DFT results

formula, system, theory, remark, dissociation energy at 0 K [eV]
vapor-phase WCl₄(OH) splitting into neutral WCl₄ and OH fragments, -, ωB97M-V//ωB97X-D3(BJ), not checked against measurements, 3.45
gas-phase dissociation Te(OMe) → Te + OCH3, -, r2SCAN-D4//ωB97X-D3(BJ), not checked against measurements, 2.02
unimolecular decomposition of Ge(SiCl₃)Cl₃(g) to Ge(SiCl₃)Cl₂(g) and Cl(g), -, PBE0-D3(BJ)//ωB97X-D3(BJ), not checked against measurements, 3.77
unimolecular decomposition of SbI₃(g) to SbI₂(g) and I(g), -, CCSD(T)//ωB97X-D3(BJ), not checked against measurements, 1.98
gas-phase dissociation 4-MeOC6H4NH2 → C6H6N (SMILES Nc1cc[c]cc1) + OCH3, parent molecule: 4-methoxyaniline, PBE0-D3(BJ)//ωB97X-D3(BJ), not checked against measurements, 4.15
unimolecular decomposition of CFCl₂I(g) to CFCl₂(g) and I(g), -, r2SCAN-D4//ωB97X-D3(BJ), not checked against measurements, 1.70
gas-phase dissociation AlMe2(OAc) → AlMe(OAc) + CH3, -, CCSD(T)//ωB97X-D3(BJ), not checked against measurements, 3.70
gas-phase dissociation Ni(CO)3(NMe3) → Ni(CO)2(NMe3) + CO, -, B2GP-PLYP-D3(BJ)//ωB97X-D3(BJ), not checked against measurements, 1.59
gas-phase dissociation AlMe(CF3) → Al(CF3) + CH3, -, CCSD(T)//ωB97X-D3(BJ), not checked against measurements, 1.77
gas-phase dissociation RhMe(CO)4 → Rh(CO)4 + CH3, -, PBE0-D3(BJ)//ωB97X-D3(BJ), not checked against measurements, 1.91
the gas-phase dissociation Si(allyl)F3 → Si(allyl)F2 + F, -, r2SCAN-D4//ωB97X-D3(BJ), not checked against measurements, 6.55
gas-phase dissociation PdCpF → PdF + Cp, -, r2SCAN-D4//ωB97X-D3(BJ), not checked against measurements; a ground state's spin is unsure, 2.62
gas-phase fragmentation of Mg(OAc) into atomic magnesium and OAc, -, PBE0-D3(BJ)//ωB97X-D3(BJ), not checked against measurements, 3.52
the gas-phase dissociation Hdmae → dmae + H, "parent molecule: 2-dimethylaminoethanol, dmae: 2-dimethylaminoethoxyl radical", r2SCAN-D4//ωB97X-D3(BJ), not checked against measurements, 4.00
unimolecular decomposition of SiF(OH)(g) to Si(OH)(g) and F(g), -, CCSD(T)//ωB97X-D3(BJ), not checked against measurements, 6.53
the gas-phase dissociation tBu-dad → (CH3)3CNCHCHN + tBu, "parent molecule: 1,4-di-tert-butyl-1,4-diazabutadiene", PBE0-D3(BJ)//ωB97X-D3(BJ), not checked against measurements, 2.99
unimolecular decomposition of ZrOCl₂(g) to ZrOCl(g) and Cl(g), -, ωB97M-V//ωB97X-D3(BJ), not checked against measurements, 5.13
vapor-phase ZrF(NH₂) splitting into neutral ZrF and NH₂ fragments, -, r2SCAN-D4//ωB97X-D3(BJ), not checked against measurements; a ground state's spin is unsure, 4.32
gas-phase dissociation Zr(OEt)2 → Zr(OEt) + OEt, -, B2GP-PLYP-D3(BJ)//ωB97X-D3(BJ), not checked against measurements; a ground state's spin is unsure; spin-contaminated; a structure keeps a stray imaginary mode, 4.96
the gas-phase dissociation RuCl(CO)4 → Ru(CO)4 + Cl, -, PBE0-D3(BJ)//ωB97X-D3(BJ), not checked against measurements, 2.84
gas-phase dissociation AlBr3(py) → AlBr3 + pyridine, py: pyridine, ωB97M-V//ωB97X-D3(BJ), not checked against measurements, 1.71
gas-phase dissociation ZrCp(OH)3 → Zr(OH)3 + Cp, -, B2GP-PLYP-D3(BJ)//ωB97X-D3(BJ), not checked against measurements, 4.06
the gas-phase dissociation ScCl3(OMe2) → ScCl2(OMe2) + Cl, -, r2SCAN-D4//ωB97X-D3(BJ), not checked against measurements, 5.29
gas-phase fragmentation of Mo(NH₂) into atomic molybdenum and NH₂, -, ωB97M-V//ωB97X-D3(BJ), not checked against measurements; a structure keeps a stray imaginary mode, 2.76